First-principles data

compound  symmetry  theory  average electron effective mass [m0]
Mg6HgO7  Immm, no. 71  r²SCAN  0.47
Sr4N2HI  R-3m, no. 166  HSE06  0.70